formula	space group	case	functional	remark	bond angle N-N-B [degrees]
Si₂N₂O	Cmc2₁	complex formed by a N-on-O antisite and B at the Si position (N(O)–B(Si)), charge +2, C1 symmetry, atom: the defect's N, with 1 N and 1 B as neighbours	r²SCAN	the ground state's spin is unsure	113